Computed values

crystal; space group; functional; energy of formation [eV/atom]
Li5HfNAs2; P4/mmm; TPSS; -0.80